Task: estimate the r2SCAN meta-GGA result for the orthorhombic Fe2Rh2Pt5 (010) surface (Fmmm, no. 69) (slab thickness = 11.4 Å).
Answer: magnetic moment 1.14 μB per atom

Q: What does HISS give for a (10-10) film of KCoCl3 (ca. 12 Å thick, in the ordered crystal's own setting, outermost K sites occupied by Cs)?
A: The magnetic moment is 0.60 μB per atom.

Task: estimate the r2SCAN meta-GGA result for the (001) surface of NiSiO3 (C2/c) (9.7 Å film).
Answer: magnetic moment 0.40 μB per atom

Q: What does DFT-LDA give for the Ni3Sn-type UPt3 (0001) surface (slab thickness = 7.4 Å)?
A: The magnetic moment is 0.39 μB per atom.